{"formula": "InCsTe3", "sg": "P2_1/c", "case": "compare: mixture", "xc": "RPBE", "volume in RPBE [Å³ per atom]": 56.05, "formation energy in RPBE [eV per atom]": -0.624}
{"formula": "Sr(OH)F·H2O", "sg": "Pmc21", "case": "compare: mixture", "xc": "RPBE", "volume in RPBE [Å³ per atom]": 11.34, "formation energy in RPBE [eV per atom]": -1.790}